First-principles data

| compound | symmetry | functional | remark | formation energy [eV/atom] |
|---|---|---|---|---|
| ZrPt2SSe5 | P3m1 | DFT-LDA | doubtful: it includes the strain energy of another functional's geometry | -0.7 |